DFT results

Compound & System & Functional & Remark & Δ$_r$E for separately adsorbed species [eV] \\
\hline
the reaction Ru(EtCp)(dmpd)* + O* → Ru(CH3C(CH)CHC(CH2)CH3)(EtCp)* + OH* on Ru(10-15) & dmpd: 2,4-dimethylpentadienyl & r²SCAN+rVV10//rev-vdW-DF2 & this method puts whole depositions too far uphill & -1.13 \\